## TiHF3* dissociation to TiF3* + H* on the (110) face of the γ phase of TiAl, Al-terminated
optB88-vdW//rev-vdW-DF2 results
remark: this method puts whole depositions too far uphill
ΔrE for separately adsorbed species: 0.13 eV

## amorphous SiO2 surface bearing 4.1 OH groups per nm², reaction [C2H3O2]* + MoCl5 → Cl* + [C2H3O2]MoCl4 at a full inhibitor layer of acetic acid (bound by AcOH + OH* → C2H3O2* + H2O; 3.4 per nm²), less one molecule per cell,, cell footprint 1.45 nm²
r2SCAN+rVV10 results
remark: not checked against measurements; one patch of a glass that a learned potential made; the slab has a lower form
adsorbed-product state energy with respect to the isolated reactants: -0.85 eV
reaction energy from the separated reactants to the separated products: -0.09 eV

## CH3CH(CH3)NCHCNC(CH2)CH2 + O → CH3CH(CH2)NCHCNC(CH2)CH2 + OH reaction with all species adsorbed on Ni(111)
RPBE//rev-vdW-DF2 results
remark: not checked against measurements
ΔrE for separately adsorbed species: 0.71 eV

## reaction Ru(acac)2(CO)2* + O* → Ru(acac)2(CO)* + CO2* on Ru(10-15), acac: acetylacetonate
rev-vdW-DF2 results
remark: this method puts whole depositions too far uphill
ΔrE for separately adsorbed species: -1.52 eV

## amorphous Al2O3 surface bearing 7.2 OH groups per nm², reaction O-H* + MoO2Cl2 → O-MoO2Cl* + HCl at a full inhibitor layer of 1-octanethiol (bound by OctSH + OH* → C8H17S* + H2O; 4.5 per nm²), cell footprint 1.11 nm²
r2SCAN+rVV10 results
remark: not checked against measurements; one patch of a glass that a learned potential made; the separated products may be too high; the slab has a lower form
reaction energy from the separated reactants to the separated products: 0.80 eV

## the reaction C6H6* + O* → cyclo[CCHCHCHCHCH]* + OH* on Mo(110)
optB88-vdW//rev-vdW-DF2 results
remark: not checked against measurements
ΔrE for separately adsorbed species: 1.32 eV

## amorphous HfO2 with 6.7 OH per nm², reaction O-[C3H9Si]* + MoO2Cl2 → O-MoOCl2(O[C3H9Si])* at a full inhibitor layer of (dimethylamino)trimethylsilane (bound by SiMe3(NMe2) + H* → SiC3H9* + C2H7N; 2.5 per nm²), 1.19 nm² cell
optB88-vdW//r2SCAN+rVV10 results
remark: not checked against measurements; one patch of a glass that a learned potential made
adsorbed-product state energy with respect to the isolated reactants: -1.02 eV

## reaction IrF* → Ir* + F* on Ir(111) precovered with 3.9 CO per nm², 1.03 nm² of surface per periodic cell
RPBE//rev-vdW-DF2 results
remark: this method puts whole depositions too far uphill
ΔrE for separately adsorbed species: 1.56 eV

## the reaction Ta(C2H4)Br4* → TaBr4* + C2H4* on Al-terminated Al3Ta(110)
RPBE//rev-vdW-DF2 results
remark: this method puts whole depositions too far uphill
ΔrE for separately adsorbed species: -0.75 eV

## W(110) with 8.0×10¹⁴ cm⁻² F adsorbed on the terrace, etch step *WOF + *F → WOF2(g) (the W is an adatom, and takes F from the terrace), simulation cell with a 1.13 nm² cross-section parallel to the surface
rev-vdW-DF2//r2SCAN+rVV10 results
remark: not checked against measurements
reaction energy to the adsorbed product in its lowest form found: 0.08 eV

## elementary step CCN* → C2* + N* on the Ni-terminated (100) surface of δ-Ni2Si (axes b < a < c)
rev-vdW-DF2 results
remark: not checked against measurements
ΔrE for separately adsorbed species: 0.11 eV

## CH3NCH2(ads) → CH3NCH(ads) + H(ads) on the Rh(111) surface
rev-vdW-DF2 results
remark: not checked against measurements
ΔrE for separately adsorbed species: -0.28 eV